Crystal	System	Theory	Remark	Result
CHF3 adsorbed on chlorinated rutile TiO2(110), with 2.6 terminal Cl and 2.6 bridging Cl per nm²	coverage 0.87 per nm², intact	r2SCAN+rVV10	-	Bader net charge on the adsorbed molecule or its fragments -0.01 e; ΔE_vac on adsorption -0.22 eV
acetic acid adsorbed on hydroxylated β-Ga2O3(010), with 5.8 terminal OH and 5.8 bridging OH per nm²	associative (non-dissociative) adsorption at 0.73 nm⁻²	r2SCAN+rVV10	-	Bader net charge on the adsorbed molecule or its fragments -0.01 e; ΔE_vac on adsorption -0.12 eV
molybdenum complex Mo(cyclo-CCHCHCHCHCH)(C6H6) adsorbed on the (321) face of Mo	-	rev-vdW-DF2	-	net adsorbate charge (Bader partitioning of the electron density) -1.72 e; ΔWF on adsorption, 1.67 nm² per adsorbate -0.60 eV; upper end of the adsorbate's harmonic vibrational spectrum 3105 1/cm
acetic acid adsorbed on fluorinated rutile SnO2(110), with 4.7 terminal F and 4.7 bridging F per nm²	coverage 0.78 per nm², intact	r2SCAN+rVV10	-	Bader net charge on the adsorbed molecule or its fragments 0.14 e; ΔE_vac on adsorption -1.09 eV
SiMe4 adsorbed on bare CoSi2(111), ending in a Si-Co-Si trilayer	coverage 0.91 per nm², intact	r2SCAN+rVV10	-	Bader net charge on the adsorbed molecule or its fragments -0.04 e; adsorbate-induced work function change -0.10 eV
Mo(NH)(PF3)3 adsorbed on the Mo/N-terminated (001) surface of β-Mo2N	-	rev-vdW-DF2	some starts fell apart, so it may be short-lived	net adsorbate charge (Bader partitioning of the electron density) -1.20 e; ΔWF on adsorption, 1.62 nm² per adsorbate 0.60 eV; upper end of the adsorbate's harmonic vibrational spectrum 3393 1/cm
Ta(CH3CH(CH2)CH3)Cl4 on Al-terminated Al3Ta(110)	-	rev-vdW-DF2	-	net adsorbate charge (Bader partitioning of the electron density) -1.77 e; ΔWF on adsorption, 1.4 nm² per adsorbate 0.50 eV; upper end of the adsorbate's harmonic vibrational spectrum 3013 1/cm
H2 on B-precovered Ir(111) (23.3 B/nm²)	slab area 1.03 × 10⁻¹⁴ cm² per cell	rev-vdW-DF2	the search may have missed a lower arrangement of the layer	net adsorbate charge (Bader partitioning of the electron density) -0.01 e; change in work function due to adsorption -0.01 eV; upper end of the adsorbate's harmonic vibrational spectrum 4260 1/cm
Al(NMe2)3 adsorbed on amorphous SiO2 with 4.1 OH per nm²	associative (non-dissociative) adsorption at 0.69 nm⁻²	r2SCAN+rVV10	one small patch, and a learned potential made the glass; the surface is metastable, as it has a lower form; at best metastable, as a reacted form is lower in r2SCAN+rVV10	Bader net charge on the adsorbed molecule or its fragments 0.20 e; ΔE_vac on adsorption -0.70 eV
BCl3 on p(2×1)-O/W(110), 0.5 ML O in threefold hollows	associative (non-dissociative) adsorption at 0.88 nm⁻²	r2SCAN+rVV10	at best metastable, as a reacted form is lower in r2SCAN+rVV10	Bader net charge on the adsorbed molecule or its fragments 0.17 e; adsorbate-induced work function change 0.08 eV
AlCl3 on amorphous Al2O3 with 7.2 OH/nm²	associative (non-dissociative) adsorption at 0.90 nm⁻²	r2SCAN+rVV10	one small patch, and a learned potential made the glass; the surface is metastable, as it has a lower form; a bond of the surface opens	Bader net charge on the adsorbed molecule or its fragments 0.00 e; ΔE_vac on adsorption 0.96 eV
RuO4 adsorbed on the CH3-precovered Al-terminated RuAl(100) surface (2.8 CH3/nm²)	slab area 1.07 × 10⁻¹⁴ cm² per cell	rev-vdW-DF2	the surface itself rearranges	net adsorbate charge (Bader partitioning of the electron density) -5.30 e; change in work function due to adsorption 0.16 eV; upper end of the adsorbate's harmonic vibrational spectrum 561 1/cm
adsorbed H2 on the aluminum-terminated (001) surface of θ-phase CuAl2 already carrying 4.8 N(CH3)2 per square nanometer	slab area 1.46 × 10⁻¹⁴ cm² per cell	rev-vdW-DF2	the surface itself rearranges; the search may have missed a lower arrangement of the layer	net adsorbate charge (Bader partitioning of the electron density) 0.00 e; change in work function due to adsorption -0.01 eV; upper end of the adsorbate's harmonic vibrational spectrum 4278 1/cm
CH4 adsorbate on a distorted, bare cubic TaN(100) slab	associative (non-dissociative) adsorption at 0.65 nm⁻²	r2SCAN+rVV10	the thin slab distorts; the surface is metastable, as it has a lower form	Bader net charge on the adsorbed molecule or its fragments -0.02 e; adsorbate-induced work function change -0.16 eV
Hf(NMe2)4 adsorbed on a free sheet of graphene	associative (non-dissociative) adsorption at 0.77 nm⁻²	r2SCAN+rVV10	-	Bader net charge on the adsorbed molecule or its fragments 0.01 e; adsorbate-induced work function change -0.07 eV
Al(CH3)3(ads) on (Al,Sc)-terminated Al3Sc(111) with Cl preadsorbed at 8.6 nm⁻²	slab area 1.16 × 10⁻¹⁴ cm² per cell	rev-vdW-DF2	-	net adsorbate charge (Bader partitioning of the electron density) 0.00 e; change in work function due to adsorption 0.04 eV; upper end of the adsorbate's harmonic vibrational spectrum 3001 1/cm
Hf(NEt2)4 adsorbed on TiN(111), with a full layer of NH in the places of the next N	associative (non-dissociative) adsorption at 0.68 nm⁻²	r2SCAN+rVV10	an idealized termination	Bader net charge on the adsorbed molecule or its fragments 0.00 e; adsorbate-induced work function change 0.06 eV
AlCl3 adsorbed on bare monoclinic HfO2(001)	coverage 0.95 per nm², intact	r2SCAN+rVV10	the surface is metastable, as it has a lower form; at best metastable, as a reacted form is lower in r2SCAN+rVV10	Bader net charge on the adsorbed molecule or its fragments 0.20 e; ΔE_vac on adsorption 0.88 eV
SiH adsorbed on Ru/Si-terminated CsCl-type RuSi(110)	-	rev-vdW-DF2	-	net adsorbate charge (Bader partitioning of the electron density) 0.42 e; ΔWF on adsorption, 0.97 nm² per adsorbate -0.25 eV; upper end of the adsorbate's harmonic vibrational spectrum 2070 1/cm
CNH2 on the Ni/Si-terminated NiSi(010) surface (b < a < c setting)	-	rev-vdW-DF2	-	net adsorbate charge (Bader partitioning of the electron density) -1.27 e; ΔWF on adsorption, 1.16 nm² per adsorbate -0.65 eV; upper end of the adsorbate's harmonic vibrational spectrum 3447 1/cm
NH2 adsorbed on Al/Co-terminated CoAl(110)	-	rev-vdW-DF2	-	net adsorbate charge (Bader partitioning of the electron density) -0.66 e; ΔWF on adsorption, 0.91 nm² per adsorbate -0.44 eV; upper end of the adsorbate's harmonic vibrational spectrum 3413 1/cm
SiFN(CH3)2 adsorbed on the Si-terminated Mo3Si(110) surface	-	rev-vdW-DF2	-	net adsorbate charge (Bader partitioning of the electron density) -0.12 e; ΔWF on adsorption, 1.35 nm² per adsorbate -0.25 eV; upper end of the adsorbate's harmonic vibrational spectrum 3024 1/cm
SiClF adsorbed on Mo/Si-terminated tetragonal MoSi2(110)	-	rev-vdW-DF2	-	net adsorbate charge (Bader partitioning of the electron density) -0.15 e; ΔWF on adsorption, 1.25 nm² per adsorbate 0.35 eV; upper end of the adsorbate's harmonic vibrational spectrum 814 1/cm
Si2H6 coadsorbed with a pre-existing N(CH3)2 adlayer (3.7 per nm²) on Si-terminated C54-TiSi2(111)	slab area 1.36 × 10⁻¹⁴ cm² per cell	rev-vdW-DF2	an adsorbed state may be short-lived; it may split as it lands	net adsorbate charge (Bader partitioning of the electron density) -0.01 e; change in work function due to adsorption 0.07 eV; upper end of the adsorbate's harmonic vibrational spectrum 2159 1/cm